DFT results

We ran GGA-PBEsol on the close-packed A-step edge (square microfacet) on the (111) face of cubic Pt in Fm-3m (obtained from the unreconstructed stepped (335) surface with single-layer steps and 8.8 Å terraces) and found that its reduction in step energy per period due to relaxation is 215 meV, its number of missing neighbors within 3.32 Å per step period, in excess of those of the terraces is 2, its unit cell length along the step edge is 2.77 Å and its step height is 2.26 Å.
When the close-packed A-type ledge, whose riser is a square microfacet, on the (111) face (titanium termination) of cubic TiN in Fm-3m (single-layer unreconstructed step on the (112) vicinal, terrace width 6.9 Å, second most stable termination in PBEsol at mid-range chemical potentials, lowest-CN site Ti (CN = 3), ΔN_N = +0.33 per period relative to the stoichiometric crystal and terraces) is calculated with GGA-PBEsol, the reduction in step energy per period due to relaxation is 246 meV, the number of missing neighbors within 2.53 Å per step period, in excess of those of the terraces is 0.00, the unit cell length along the step edge is 2.98 Å and the step height is 2.43 Å.